Simulation summary

We ran ωB97M-V//ωB97X-D3(BJ) on the gas-phase dissociative ionization e⁻ + PH2(NMe2) → PH2 + NMe2⁺ (rearranged) + 2 e⁻ (remark: not checked against measurements) and found that its E_th (thermochemical, 0 K) is 8.58 eV.